1. XeF2 adsorbed on TiN(111) with a full monolayer of NH at the next N lattice sites, coverage 1.08 per nm², reacted: split into Xe (unbound) and 2 × F (on Ti), 2 Xe-F bonds opened: rev-vdW-DF2 (remark: not checked against measurements; an idealized termination) reactive adsorption energy E_ads vs. gas-phase adsorbate (more negative = stronger binding) -5.24 eV
2. atomic Cl adsorbed on α-cristobalite SiO2(101) with 4.9 Si-CH3 per nm², coverage 0.61 per nm², reacted: on 1 Si, CH3 came loose from the slab, and in the surface 1 Si-C bond opened: RPBE-D3//r2SCAN+rVV10 (remark: not checked against measurements; other products may be lower) reactive adsorption energy E_ads vs. gas-phase adsorbate (more negative = stronger binding) -1.05 eV
3. Si(nPr)Cl3 adsorbed on bare Cu(111), coverage 1.14 per nm², reacted: split into SiC3H7Cl2 (on Cu) and Cl (on Cu), 1 Si-Cl bond opened: vdW-DF2 (remark: the same calculation in r2SCAN+rVV10 missed its lab check; other products may be lower) reactive adsorption energy E_ads vs. gas-phase adsorbate (more negative = stronger binding) -0.52 eV
4. atomic O adsorbed on chlorinated α-Al2O3(0001), with 5.1 terminal Cl and 5.1 bridging OH per nm², coverage 0.73 per nm², reacted: OCl (with Cl from the surface, on Al): HSE06-D3//r2SCAN+rVV10 (remark: not checked against measurements; other products may be lower) reactive adsorption energy E_ads vs. gas-phase adsorbate (more negative = stronger binding) -2.38 eV
5. HCl adsorbed on hydroxylated β-Ga2O3(010), with 5.8 terminal OH and 5.8 bridging OH per nm², coverage 0.73 per nm², reacted: split into Cl (on Ga) and H (on O), 1 Cl-H bond opened: r2SCAN+rVV10 (remark: not checked against measurements; other products may be lower) reactive adsorption energy E_ads vs. gas-phase adsorbate (more negative = stronger binding) -1.44 eV
6. adsorbed InCl3 on clean CoSi2(111) with a Si–Co–Si triple layer as the outermost layer, coverage 0.91 per nm², reacted: split into InCl2 (on Co and Si) and Cl (on Co and Si), 1 In-Cl bond opened: rev-vdW-DF2 (remark: not checked against measurements; counts from the monomer, though the vapour can be largely dimers; other products may be lower) reactive adsorption energy E_ads vs. gas-phase adsorbate (more negative = stronger binding) -2.51 eV
7. WF6 on clean Si0.5Ge0.5(100)-p(2×2) with buckled dimers, coverage 0.82 per nm², reacted: split into WF5 (on Ge and Si) and F (on Si), 1 W-F bond opened: rev-vdW-DF2//r2SCAN+rVV10 (remark: the same calculation in r2SCAN+rVV10 missed its lab check; one random arrangement of the alloy; other products may be lower) reactive adsorption energy E_ads vs. gas-phase adsorbate (more negative = stronger binding) -1.66 eV
8. MoO2Cl2 adsorbed on amorphous HfO2 with 6.7 F per nm², coverage 0.84 per nm², reacted: split into MoO2Cl (on Hf and O) and Cl (on Hf), 1 Mo-Cl bond opened: RPBE-D3//r2SCAN+rVV10 (remark: not checked against measurements; one small patch, and a learned potential made the glass; the surface is metastable, as it has a lower form; other products may be lower) reactive adsorption energy E_ads vs. gas-phase adsorbate (more negative = stronger binding) -1.08 eV
9. ZnEt2 adsorbed on bare Ge(100), with buckled dimers (p(2×2)), coverage 0.78 per nm², reacted: split into ZnC2H5 (on Ge) and C2H5 (on Ge), 1 Zn-C bond opened: RPBE-D3//r2SCAN+rVV10 (remark: the same calculation in r2SCAN+rVV10 missed its lab check; other products may be lower) reactive adsorption energy E_ads vs. gas-phase adsorbate (more negative = stronger binding) -1.89 eV
10. N2O over Ir(111) partly covered by a (2×2) O adlayer of one-quarter monolayer in fcc threefold hollows, coverage 0.98 per nm², reacted: split into N2 (on Ir) and O (on Ir), 1 N-O bond opened: rev-vdW-DF2 (remark: not checked against measurements; other products may be lower) reactive adsorption energy E_ads vs. gas-phase adsorbate (more negative = stronger binding) -2.11 eV
11. SiH2Cl2 on unpassivated GaN(10-10), coverage 1.01 per nm², reacted: split into SiH2Cl (on Ga and N) and Cl (on Ga), 1 Si-Cl bond opened: rev-vdW-DF2//r2SCAN+rVV10 (remark: not checked against measurements; other products may be lower) reactive adsorption energy E_ads vs. gas-phase adsorbate (more negative = stronger binding) -2.95 eV
12. SiH3(NMe2) adsorbed on hydroxylated wurtzite ZnO(10-10), with 3.0 terminal OH, 3.0 bridging OH and 3.0 H2O per nm², coverage 0.75 per nm², reacted: SiC2H10N (with H from the surface, on O): r2SCAN+rVV10 (remark: not checked against measurements; other products may be lower) reactive adsorption energy E_ads vs. gas-phase adsorbate (more negative = stronger binding) -0.82 eV